DFT results

hydrogenated amorphous silicon carbonitride (SiCN:H) with 39% H (modelled as Si36N22C28H54), reaction Si-H + HBr → Si-Br + H2 of one molecule with one Si-H bond, at one 1.47 Å bond picked as typical, with the attacked Si bonded to 1 H and 3 N, and the leaving H to 1 Si | PBE0-D3(BJ) on r2SCAN+rVV10 geometries (remark: not checked against measurements; the glass is a bond-switching model) | reactant complex energy with respect to the isolated molecule and the empty glass: -0.55 eV
porous methylated silica glass (SiCOH) containing two CH3 groups per three Si (modeled by Si$_{27}$C$_{18}$O$_{45}$H$_{54}$), reaction Si-O + HF → Si-F + H-O of one molecule with one Si-O bond, one representative site, d(Si–O) = 1.63 Å, ∠Si–O–Si = 133°, attacked Si bound to 3 O + 1 C, leaving O to 2 Si | r2SCAN+rVV10 (remark: not checked against measurements; the glass is a bond-switching model) | reactant complex energy with respect to the isolated molecule and the empty glass: -0.46 eV
amorphous SiC:H dielectric whose H atomic fraction is 42% (represented by Si$_{40}$C$_{44}$H$_{60}$), reaction Si-CH3 + H2O → Si-OH + CH4 of one molecule with one Si-CH3 bond, a single bond of length 1.85 Å selected for low TS energy, target Si bound to 4 C, departing C bound to 3 H plus 1 Si at 105°, 111° and 116° from the bond | r2SCAN on r2SCAN+rVV10 geometries (remark: not checked against measurements; the glass is a bond-switching model) | reactant complex energy with respect to the isolated molecule and the empty glass: -0.29 eV
amorphous SiO$_2$ with one OH group per six Si atoms (Si$_{36}$O$_{75}$H$_6$ model), reaction Si-O + NH3 → Si-NH2 + H-O of one molecule with one Si-O bond, single 1.63 Å bond picked for low TS energy, attacked Si 4-fold coordinated by O, leaving O 2-fold coordinated by Si, bond angle at that O 138° | r2SCAN on r2SCAN+rVV10 geometries (remark: not checked against measurements; the glass is a bond-switching model) | reactant complex energy with respect to the isolated molecule and the empty glass: -0.33 eV
hydrogenated amorphous silicon nitride (SiN:H) with 20% H (modelled as Si44N62H26), reaction Si-N + HF → Si-F + H-N of one molecule with one Si-N bond, at one 1.76 Å bond picked as typical, with the attacked Si bonded to 4 N, and the leaving N to 1 H and 2 Si at angles of 103° and 121° to the bond | PBE0-D3(BJ) on r2SCAN+rVV10 geometries (remark: not checked against measurements; the glass is a bond-switching model) | reactant complex energy with respect to the isolated molecule and the empty glass: -0.06 eV
SiO$_2$ (amorphous, low density), reaction Si-O + HF → Si-F + H-O of one molecule with one Si-O bond, single 1.61 Å bond picked for low TS energy, attacked Si 4-fold coordinated by O, leaving O 2-fold coordinated by Si, bond angle at that O 125° | PBE0-D3(BJ) on r2SCAN+rVV10 geometries (remark: not checked against measurements; the glass is a bond-switching model) | reactant complex energy with respect to the isolated molecule and the empty glass: -0.22 eV
phosphosilicate glass with one P to eight Si (modelled as Si32P4O74), reaction P-O + HCl → P-Cl + H-O of one molecule with one P-O bond, at one 1.6 Å bond picked for a low transition state, with the attacked P bonded to 4 O, and the leaving O to 2 P at an angle of 133° to the bond | PBE0-D3(BJ) on r2SCAN+rVV10 geometries (remark: not checked against measurements; the glass is a bond-switching model) | reactant complex energy with respect to the isolated molecule and the empty glass: -0.25 eV
borophosphosilicate glass with a 3:2:14 molar ratio of boron to phosphorus to silicon (model composition Si$_{28}$B$_6$P$_4$O$_{75}$), reaction P-O + H2 → P-H + H-O of one molecule with one P-O bond, P–O scission at a site chosen as representative, 1.56 Å bond, target P bound to 4 O, leaving-group O shared by 1 P and 1 Si with a bridging angle of 147° | PBE0-D3(BJ) on r2SCAN+rVV10 geometries (remark: not checked against measurements; the glass is a bond-switching model) | reactant complex energy with respect to the isolated molecule and the empty glass: -0.14 eV